First-principles data

Within transition-state theory on PBEsol with r2SCAN+rVV10's prefactor, a single Ga adatom on monolayer MoTe2 (remark: the same calculation in r2SCAN+rVV10 missed its lab check on barriers) is found to have a rate per path of hopping in the easiest direction (25 °C) of 1.3e+09 s⁻¹, a rate per path of hopping in the easiest direction (100 °C) of 6.9e+09 s⁻¹, a rate per path of hopping in the easiest direction (250 °C) of 4.5e+10 s⁻¹ and a rate per path of hopping in the easiest direction (400 °C) of 1.3e+11 s⁻¹.
Within DFT (r2SCAN), a Zn atom (with a share of the trapped electrons; neighbours O at 1.94, 2.02 and 2.20 Å; nearest metal Ga at 2.60 Å; 1.49 Å from the defect) at an O vacancy (charge 0; the missing O was bonded to 1 Ga and 3 Zn; nearest metals Zn at 1.5 Å, Ga at 1.7 Å, Zn at 2.2 Å, Zn at 2.2 Å and Zn at 3.3 Å) in amorphous GaZnO_x (Ga/Zn = 1/2) (remark: a learned potential made the glass) is found to have a gain of s electrons in the atom's sphere (relative to the same atom without the defect) of 0.04.
Within ωB97M-V/SMD//B3LYP-D4, the intermediate in the aqueous cleavage of the Si-O bond of Si(OH)3-OH by OH⁻ (6 further explicit waters, etchant at 1 mol/L, associative path; at this point: adduct) is found to have a Si-O Wiberg bond order (bond to the leaving group) of 0.55, an intrinsic atomic orbital charge on the central Si of 1.86 e and an intrinsic atomic orbital charge on the leaving O of -0.91 e.
Within HSE06+D3(BJ)//r2SCAN+rVV10, a 6-atom nickel cluster adsorbed on the α-cristobalite SiO2(101) surface bearing 2.4 trimethylsiloxy and 2.4 OH groups per nm² (lowest-energy structure found, unreacted with the surface) (remark: the same calculation in r2SCAN+rVV10 missed its lab check; may include a change of the surface itself; an atom lies within the surface; includes the cost of raising sunken adatoms to the surface; rests on an intact structure that is metastable against reacting with the surface; the program warned about an electronic state) is found to have a binding energy per atom against isolated adatoms (positive if bound) of 1.06 eV.